First-principles data

According to r2SCAN, a-Ta17.5Hf5.3Al4.7Zr3.7O68.8 (remark: a learned potential made the glass) has a static dielectric constant ε_0 of 15.979.